Pt2Al3 (P-3m1), Pt_i by RPBE + dilute-defect thermodynamics (remark: not checked against measurements) → low-temperature effective formation energy at exact stoichiometry 1.37 eV
Al2Ti (Cmmm), Vac_Al, 2b Al sublattice, a axis shorter than b axis by PBEsol + dilute-defect thermodynamics (remark: not checked against measurements) → low-temperature effective formation energy at exact stoichiometry 1.75 eV
OsAl (Pm-3m), Os_i by PBEsol + dilute-defect thermodynamics (remark: not checked against measurements; a host atom left its site as it relaxed; may not be converged with the cell's size) → low-temperature effective formation energy at exact stoichiometry 6.68 eV
Al3Lu (Pm-3m), Vac_Al by RPBE + dilute-defect thermodynamics (remark: not checked against measurements) → low-temperature effective formation energy at exact stoichiometry 1.10 eV
Zr3Al (Pm-3m), Al on Zr's site by r2SCAN + dilute-defect thermodynamics (remark: not checked against measurements) → low-temperature effective formation energy at exact stoichiometry 0.86 eV
pentatungsten trisilicide (I4/mcm), Si_W, W on Wyckoff site 16k by PBEsol + dilute-defect thermodynamics (remark: not checked against measurements) → low-temperature effective formation energy at exact stoichiometry 2.08 eV
OsSi (Pm-3m), interstitial Os by PBEsol + dilute-defect thermodynamics (remark: not checked against measurements; a host atom left its site as it relaxed; may not be converged with the cell's size) → low-temperature effective formation energy at exact stoichiometry 9.20 eV
ruthenium aluminide (Pm-3m), Vac_Al by RPBE + dilute-defect thermodynamics (remark: not checked against measurements; it's magnetic in only some functionals) → low-temperature effective formation energy at exact stoichiometry 3.12 eV
Al3V (I4/mmm), interstitial V, D022 structure by PBEsol + dilute-defect thermodynamics (remark: not checked against measurements; a host atom left its site as it relaxed; may not be converged with the cell's size) → low-temperature effective formation energy at exact stoichiometry 4.89 eV
cobalt monosilicide (P2_13), Vac_Co by r2SCAN + dilute-defect thermodynamics (remark: not checked against measurements) → low-temperature effective formation energy at exact stoichiometry 1.12 eV
Al2Sc (Fd-3m), Sc_Al by r2SCAN + dilute-defect thermodynamics (remark: not checked against measurements) → low-temperature effective formation energy at exact stoichiometry 1.59 eV
Cu2Al3 (P-3m1), Cu_Al, 2d Wyckoff site of Al by r2SCAN + dilute-defect thermodynamics (remark: not checked against measurements) → low-temperature effective formation energy at exact stoichiometry 0.34 eV